Computed values

According to PBEsol, yttrium-doped Al0.67Sc0.33N, rocksalt phase, doping level 4.17% of cation sites (no applied stress, one SQS realization with cell contents Al30Sc16Y2N48) (remark: the same calculation in r2SCAN+rVV10 missed its lab check) has an energy relative to the wurtzite phase of 56.2 meV per formula unit.
At the LDA level, zinc blende ZnO with Li on 4.17% of the cation sites and In on 4.17% of the cation sites (stress-free, one quasi-random Zn44Li2In2O48 cell) (remark: not checked against measurements) shows an energy relative to the wurtzite phase of 23.2 meV per formula unit.
At the HSE06 on r²SCAN+rVV10 geometries level, (Mg, Sn) co-doped layered hexagonal AlN with 4.17% Mg and 4.17% Sn on the cation sites, layers held flat (no applied stress, one SQS realization with cell contents Al44Mg2Sn2N48) (remark: not checked against measurements) shows an energy relative to the wurtzite phase of 222.4 meV per formula unit.
According to PBEsol, rock salt Al0.75Sc0.25N with Zr on 12.5% of the cation sites and compensating vacancies on 4.17% of the cation sites (stress-free, one quasi-random Al28Sc12Zr6N48 cell) (remark: the same calculation in r2SCAN+rVV10 missed its lab check) has an energy relative to the wurtzite phase of 1.2 meV per formula unit.
According to r²SCAN+rVV10, zinc blende AlN co-doped with 8.33% Mg and 8.33% Si on the cation sites (no applied stress, one SQS realization with cell contents Al40Mg4Si4N48) (remark: not checked against measurements) has an energy relative to the wurtzite phase of 23.3 meV per formula unit.
According to HSE06 on r²SCAN+rVV10 geometries, scandium-doped AlN, rocksalt phase, doping level 25% of cation sites (no applied stress, one SQS realization with cell contents Al36Sc12N48) (remark: the same calculation in r2SCAN+rVV10 missed its lab check) has an energy relative to the wurtzite phase of 125.5 meV per formula unit.
According to r²SCAN+rVV10, Ca-substituted ZnO in the layered hexagonal phase, kept flat, with Ca at 25% cation-site occupancy (no applied stress, one SQS realization with cell contents Zn36Ca12O48) (remark: not checked against measurements) has an energy relative to the wurtzite phase of 70.9 meV per formula unit.
At the LDA level, layered hexagonal (held flat) Al0.67Sc0.33N with Zn on 4.17% of the cation sites and Ti on 4.17% of the cation sites (stress-free, one quasi-random Al28Sc16Ti2Zn2N48 cell) (remark: not checked against measurements) shows an energy relative to the wurtzite phase of 10.5 meV per formula unit.
At the r2SCAN level, sphalerite-structure Al0.67Sc0.33N:In (16.7 at.% of cations) (no applied stress, one SQS realization with cell contents Al24Sc16In8N48) (remark: not checked against measurements) shows an energy relative to the wurtzite phase of 92.3 meV per formula unit.
At the r2SCAN level, sphalerite-structure Ga0.75Sc0.25N:Al (8.33 at.% of cations) (no applied stress, one SQS realization with cell contents Ga32Sc12Al4N48) (remark: not checked against measurements) shows an energy relative to the wurtzite phase of 53.0 meV per formula unit.
At the HSE06 on r²SCAN+rVV10 geometries level, boron-doped Ga0.75Sc0.25N, rocksalt phase, doping level 2.08% of cation sites (no applied stress, one SQS realization with cell contents Ga35Sc12BN48) (remark: the same calculation in r2SCAN+rVV10 missed its lab check) shows an energy relative to the wurtzite phase of 524.7 meV per formula unit.
According to r²SCAN+rVV10, zinc blende AlN doped with Ge on 6.25% of cation sites, charge-compensated by cation vacancies on 2.08% of cation sites (no applied stress, one SQS realization with cell contents Al44Ge3N48) (remark: not checked against measurements) has an energy relative to the wurtzite phase of 48.9 meV per formula unit.
According to r²SCAN+rVV10, (Ti, C)-codoped Al0.67Sc0.33N in the layered hexagonal structure (buckling fixed at zero, 4.17% cation and 4.17% anion substitution, respectively) (no applied stress, one SQS realization with cell contents Al30Sc16Ti2C2N46) (remark: not checked against measurements) has an energy relative to the wurtzite phase of 68.3 meV per formula unit.
At the r²SCAN+rVV10 level, zinc blende Al0.83Sc0.17N with Lu on 2.08% of the cation sites (stress-free, one quasi-random Al39Sc8LuN48 cell) (remark: not checked against measurements) shows an energy relative to the wurtzite phase of 76.3 meV per formula unit.
According to HSE06 on r²SCAN+rVV10 geometries, gallium-doped Al0.83Sc0.17N, rocksalt phase, doping level 33.3% of cation sites (no applied stress, one SQS realization with cell contents Al24Ga16Sc8N48) (remark: the same calculation in r2SCAN+rVV10 missed its lab check) has an energy relative to the wurtzite phase of 409.5 meV per formula unit.
According to PBEsol, Ca/Hf co-doped rocksalt AlN with 4.17% Ca and 4.17% Hf on the cation sites (no applied stress, one SQS realization with cell contents Al44Ca2Hf2N48) (remark: the same calculation in r2SCAN+rVV10 missed its lab check) has an energy relative to the wurtzite phase of 201.0 meV per formula unit.
According to HSE06 on r²SCAN+rVV10 geometries, Ca/Ta co-doped rocksalt AlN with 33.3% Ca and 16.7% Ta on the cation sites (no applied stress, one SQS realization with cell contents Al24Ca16Ta8N48) (remark: the same calculation in r2SCAN+rVV10 missed its lab check) has an energy relative to the wurtzite phase of 71.6 meV per formula unit.
At the PBEsol level, zinc blende Al0.67Sc0.33N co-doped with 8.33% Mg and 8.33% Ti on the cation sites (no applied stress, one SQS realization with cell contents Al24Sc16Ti4Mg4N48) (remark: not checked against measurements) shows an energy relative to the wurtzite phase of 117.6 meV per formula unit.
According to LDA, rock salt ZnO with Mg on 75% of the cation sites (stress-free, one quasi-random Mg36Zn12O48 cell) (remark: the same calculation in r2SCAN+rVV10 missed its lab check) has an energy relative to the wurtzite phase of -158.2 meV per formula unit.
According to PBEsol, (Ca, Si) co-doped layered hexagonal AlN with 8.33% Ca and 8.33% Si on the cation sites, layers held flat (no applied stress, one SQS realization with cell contents Al40Ca4Si4N48) (remark: not checked against measurements) has an energy relative to the wurtzite phase of 199.2 meV per formula unit.
At the LDA level, sphalerite-structure AlN:B (2.08 at.% of cations) (no applied stress, one SQS realization with cell contents Al47BN48) (remark: not checked against measurements) shows an energy relative to the wurtzite phase of 44.2 meV per formula unit.
According to HSE06 on r²SCAN+rVV10 geometries, B-substituted AlN in the layered hexagonal phase, kept flat, with B at 6.25% cation-site occupancy (no applied stress, one SQS realization with cell contents Al45B3N48) (remark: not checked against measurements) has an energy relative to the wurtzite phase of 264.5 meV per formula unit.
According to LDA, Mg/Si co-doped rocksalt AlN with 16.7% Mg and 16.7% Si on the cation sites (no applied stress, one SQS realization with cell contents Al32Mg8Si8N48) (remark: the same calculation in r2SCAN+rVV10 missed its lab check) has an energy relative to the wurtzite phase of 204.7 meV per formula unit.
At the HSE06 on r²SCAN+rVV10 geometries level, zinc blende AlN with Si on 12.5% of the cation sites and compensating vacancies on 4.17% of the cation sites (stress-free, one quasi-random Al40Si6N48 cell) (remark: not checked against measurements) shows an energy relative to the wurtzite phase of 54.8 meV per formula unit.
According to r²SCAN+rVV10, zinc blende Ga0.75Sc0.25N with Lu on 16.7% of the cation sites (stress-free, one quasi-random Ga28Sc12Lu8N48 cell) (remark: not checked against measurements) has an energy relative to the wurtzite phase of 75.9 meV per formula unit.
At the HSE06 on r²SCAN+rVV10 geometries level, zincblende AlN containing substitutional Hf (8.33 at.%, cation basis) and C (8.33 at.%, anion basis) (no applied stress, one SQS realization with cell contents Al44Hf4C4N44) (remark: not checked against measurements) shows an energy relative to the wurtzite phase of 84.4 meV per formula unit.
At the r2SCAN level, Ca/Hf co-doped rocksalt Al0.75Sc0.25N with 2.08% Ca and 2.08% Hf on the cation sites (no applied stress, one SQS realization with cell contents Al34Sc12HfCaN48) (remark: the same calculation in r2SCAN+rVV10 missed its lab check) shows an energy relative to the wurtzite phase of 207.6 meV per formula unit.
At the PBEsol level, rock salt Al0.67Sc0.33N with Lu on 2.08% of the cation sites (stress-free, one quasi-random Al31Sc16LuN48 cell) (remark: the same calculation in r2SCAN+rVV10 missed its lab check) shows an energy relative to the wurtzite phase of 29.5 meV per formula unit.
According to PBEsol, Lu-substituted Al0.83Sc0.17N in the layered hexagonal phase, kept flat, with Lu at 16.7% cation-site occupancy (no applied stress, one SQS realization with cell contents Al32Sc8Lu8N48) (remark: not checked against measurements) has an energy relative to the wurtzite phase of 89.2 meV per formula unit.
According to r²SCAN+rVV10, zinc blende Al0.75Sc0.25N co-doped with 4.17% Ca and 4.17% Zr on the cation sites (no applied stress, one SQS realization with cell contents Al32Sc12Zr2Ca2N48) (remark: not checked against measurements) has an energy relative to the wurtzite phase of 126.5 meV per formula unit.
At the LDA level, sphalerite-structure Ga0.75Sc0.25N:B (4.17 at.% of cations) (no applied stress, one SQS realization with cell contents Ga34Sc12B2N48) (remark: not checked against measurements) shows an energy relative to the wurtzite phase of 39.2 meV per formula unit.
According to HSE06 on r²SCAN+rVV10 geometries, layered hexagonal (held flat) AlN with Y on 25% of the cation sites (stress-free, one quasi-random Al36Y12N48 cell) (remark: not checked against measurements) has an energy relative to the wurtzite phase of 226.5 meV per formula unit.